First-principles data

m-hafnia, La replacing Hf next to Ta replacing Hf (LaHf–TaHf), charge -1, spin 1/2, about C1 symmetry, nucleus: O with 3 Hf at 2.07 to 2.34 Å, 1 Ta at 2.25 Å and 1 O at 2.38 Å, 2.25 Å from the atom with the most spin
functional: DFT-HSE06
smallest-magnitude principal value of the ¹⁷O hyperfine tensor: 2.64 MHz
¹⁷O principal hyperfine coupling constant (middle by magnitude): 4.78 MHz
principal component of A(¹⁷O) with the largest absolute value: -6.87 MHz
core-polarization contribution to the ¹⁷O isotropic hyperfine coupling constant: 1.22 MHz

cubic yttria, Sc replacing Y (ScY), charge +1, spin 1/2, on the Y site with 6 O at a mean 2.28 Å, about C1 symmetry, nucleus: O with 4 Y at 2.22 to 2.40 Å, 2.88 Å from the atom with the most spin
functional: DFT-HSE06
smallest-magnitude principal value of the ¹⁷O hyperfine tensor: 1.42 MHz
¹⁷O principal hyperfine coupling constant (middle by magnitude): 1.70 MHz
principal component of A(¹⁷O) with the largest absolute value: -41.4 MHz
core-polarization contribution to the ¹⁷O isotropic hyperfine coupling constant: 12.3 MHz

baddeleyite (zirconium dioxide), W replacing Zr (WZr), charge +1, spin 1/2, about C1 symmetry, nucleus: O with 1 W at 2.09 Å and 3 Zr at 2.20 to 2.32 Å, 2.09 Å from the atom with the most spin
functional: DFT-HSE06
smallest-magnitude principal value of the ¹⁷O hyperfine tensor: 4.98 MHz
¹⁷O principal hyperfine coupling constant (middle by magnitude): 6.63 MHz
principal component of A(¹⁷O) with the largest absolute value: -11.4 MHz
core-polarization contribution to the ¹⁷O isotropic hyperfine coupling constant: 2.77 MHz

magnesia (space group Fm-3m, No. 225), Ti replacing Mg next to a Mg vacancy defect (TiMg–VMg), charge +2, spin 1, about C2v symmetry, nucleus: O with 6 Mg at 2.07 to 2.13 Å, 2.96 Å from the atom with the most spin, mean of 2 alike
functional: DFT-HSE06
remark: HSE06, which gave the structure, may spread the hole too far
smallest-magnitude principal value of the ¹⁷O hyperfine tensor: 1.50 MHz
¹⁷O principal hyperfine coupling constant (middle by magnitude): 1.57 MHz
principal component of A(¹⁷O) with the largest absolute value: -4.91 MHz
core-polarization contribution to the ¹⁷O isotropic hyperfine coupling constant: 1.69 MHz